Computed values

compound  symmetry  system  functional  remark  result
Co6Pd (100)  C2/m, #12  film thickness 8.4 Å  PBE  -  γ_surf 2.11 J/m^2
PdAsP  Cc, #9  -  LDA  -  m_e* 0.30 m_e
Lu2AlGaB8 (010)  Amm2, #38  film thickness 4.6 Å  r2SCAN  -  DOS near E_F (about ±0.2 eV) 0.366 states/eV per atom
Cd3S2Se  P31m, #157  -  PBEsol  -  lattice parameter a 7.254 angstrom; c-axis length 6.827 angstrom
Ge2SiN4  I-42d, #122  neutral Ge vacancy, 28-atom simulation cell  PBE  -  M_tot per cell 4 Bohr magnetons; largest local spin magnetic moment μ_spin 0.459 Bohr magnetons
Sc2InN3  P-3m1, #164  substitutional Pb impurity at the In site, 1-in-6 replacement  PBE  -  substitution energy 2.14 eV
Co2NiSi6  P-3m1, #164  substitutional Mn impurity at the Co site, 25% Mn-doped  PBE  -  lattice parameter a 3.797 angstrom; c-axis length 9.454 angstrom; average distance from the dopant site to its 8 nearest neighbors 2.380 angstrom; change in cell volume per atom 1.358 %
Y2Sc2InN5 (110)  I4/mmm, #139  film thickness 9.5 Å  PBE  -  electron affinity (EA) 2.98 eV
monoclinic gallia (001)  -  film thickness 16.8 Å  rev-vdW-DF2  doubtful: it includes the strain energy of another functional's geometry  γ_surf 1.43 J/m^2
SnGeS4  I4_1/a, #88  -  PBE+D3(BJ)  -  m_e* 0.20 m_e
HfSnSe2S2  -  2D form  PBEsol  -  heat of formation -0.86 eV per atom
GaAl2As3 (100)  I-4m2, #119  film thickness 10.1 Å  PBE+D3(BJ)  -  electron affinity (EA) 4.30 eV
TiSn2Se6  -  Al substituting for Sn in a sheet, 1 in 6  PBE  -  work function Φ 5.86 eV
TaWMoS6  Cm, #8  -  rVV10  -  DOS near E_F (about ±0.2 eV) 0.318 states/eV per atom
Cs4PbCl6  R-3c, #167  -  PBE  -  V/N 40.1 A^3/atom
Ta2WMo (010)  Immm, #71  film thickness 9.2 Å  PBEsol  -  γ_surf 2.87 J/m^2